Compound & Space group & Case & Functional & Remark & Formation energy for E$_F$ in the middle of the band gap [eV] \\
\hline
tetragonal BeCdGe$_2$P$_4$ & I$\bar{4}$ & germanium-on-cadmium antisite defect, under the most favorable growth conditions for the defect & r²SCAN with HSE06 band edges & further charges may be stable & 0.58 \\
Na2BeB2O5 & C2/c & N on O's site, site 4e at 0 0.43 0.25, in the growth that favours it most & r²SCAN with HSE06 band edges & - & 2.16 \\
rhombohedral ZnGaAsS & R3m & aluminum atom occupying a zinc lattice site, under the most favorable growth conditions for the defect & r²SCAN with HSE06 band edges & - & 0.40 \\
Ruddlesden-Popper Sr$_2$SnO$_4$ & I4/mmm & interstitial oxygen, under the most favorable growth conditions for the defect & r²SCAN with HSE06 band edges & - & 1.65 \\
monoclinic Ag$_4$P$_2$S$_7$ & C2/c & nitrogen atom occupying a sulfur lattice site, lattice site 4e (0, -0.0, 0.25), growth environment where the defect forms most readily & r²SCAN with HSE06 band edges & - & 0.53 \\
hexagonal La$_3$ZnGaSe$_7$ & P6$_3$ & gallium vacancy, under the most favorable growth conditions for the defect & r²SCAN+rVV10 with HSE06 band edges & further charges may be stable & 2.04 \\
2H-MoS2 & P63/mmc & S vacancy, in the growth that favours it most & r²SCAN+rVV10 with HSE06 band edges & The perfect crystal gains by a distortion that a defect or a carrier set off in another calculation, so it is probably unstable at 0 K, and these numbers are for the undistorted form & 1.53 \\
monoclinic InNbO$_4$ & C2/m & tin atom occupying an indium lattice site, under the most favorable growth conditions for the defect & r²SCAN with HSE06 band edges & further charges may be stable & -0.53 \\